AuAg [P-6m2] was studied in r2SCAN, where its density of electronic states g(E) within roughly 0.2 eV on either side of the Fermi level equals 0.274 states/eV per atom and its Fermi velocity averaged over the Fermi surface equals 13.62 10⁵ m/s. Within PBEsol, an IrLa$_2$MgO$_6$(010) slab [P2$_1$/c, monoclinic] (film 11.2 angstroms in thickness) is found to have a density of electronic states g(E) within roughly 0.2 eV on either side of the Fermi level of 0.439 states/eV per atom, a spin polarization P close to the Fermi level of -66.17 % and a maximum local spin moment of 0.481 μ_B. an InNb$_3$(110) slab [P4/mmm, tetragonal] (film 12.0 angstroms in thickness) was studied in OFR2, where its density of electronic states g(E) within roughly 0.2 eV on either side of the Fermi level equals 0.878 states/eV per atom. a Pt$_2$W(001) slab [Cmcm, orthorhombic] (film 4.5 angstroms in thickness) was studied in WC, where its density of electronic states g(E) within roughly 0.2 eV on either side of the Fermi level equals 0.859 states/eV per atom. an Ag$_2$LaZn$_2$(100) slab [I4/mmm, tetragonal] (film 8.5 angstroms in thickness) was studied in v2-sregTM (remark: doubtful), where its density of electronic states g(E) within roughly 0.2 eV on either side of the Fermi level equals 0.625 states/eV per atom. Within HSE06, an AlAu$_2$BaGa(100) slab [P4/nmm, tetragonal] (film 9.2 angstroms in thickness) is found to have a density of electronic states g(E) within roughly 0.2 eV on either side of the Fermi level of 0.554 states/eV per atom. a BiHfZr(110) slab [I4mm, tetragonal] (film 10.6 angstroms in thickness) was studied in HLE17, where its density of electronic states g(E) within roughly 0.2 eV on either side of the Fermi level equals 1.248 states/eV per atom. The (001) surface of Au5Cu6Zn [Immm] (17.7 Å film) was studied in HSE06 (remark: doubtful), where its density of electronic states g(E) within roughly 0.2 eV on either side of the Fermi level equals 0.258 states/eV per atom. Within r2SCAN, CoSc$_2$Si$_2$ [C2/m, monoclinic] is found to have a density of electronic states g(E) within roughly 0.2 eV on either side of the Fermi level of 0.662 states/eV per atom. The (001) surface of NiNbO4 [C2/m] (6.1 Å film) was studied in PBEsol, where its density of electronic states g(E) within roughly 0.2 eV on either side of the Fermi level equals 0.300 states/eV per atom, its spin polarization P close to the Fermi level equals -17.56 % and its maximum local spin moment equals 0.831 μ_B. As$_2$CuPtSr [P4/nmm, tetragonal] was studied in r2SCAN+SOC, where its density of electronic states g(E) within roughly 0.2 eV on either side of the Fermi level equals 0.245 states/eV per atom. Within HSE06, the (11-20) surface of Cu6InSn [P-6m2] (13.6 Å film) is found to have a density of electronic states g(E) within roughly 0.2 eV on either side of the Fermi level of 0.272 states/eV per atom. arsenic [P$\bar{3}$m1, trigonal] was studied in PBEsol, where its density of electronic states g(E) within roughly 0.2 eV on either side of the Fermi level equals 0.151 states/eV per atom and its Fermi velocity averaged over the Fermi surface equals 5.819 10⁵ m/s. a MoSbTi$_2$(110) slab [P4/mmm, tetragonal] (film 12.0 angstroms in thickness) was studied in LDA, where its density of electronic states g(E) within roughly 0.2 eV on either side of the Fermi level equals 0.890 states/eV per atom. a PdV$_2$(100) slab [P4/nmm, tetragonal] (film 7.4 angstroms in thickness) was studied in PBEsol, where its density of electronic states g(E) within roughly 0.2 eV on either side of the Fermi level equals 1.277 states/eV per atom, its spin polarization P close to the Fermi level equals 1.53 % and its maximum local spin moment equals 0.966 μ_B. a CaGa$_2$GePd(100) slab [I4mm, tetragonal] (film 6.2 angstroms in thickness) was studied in vdW-DF3-opt1, where its density of electronic states g(E) within roughly 0.2 eV on either side of the Fermi level equals 0.492 states/eV per atom.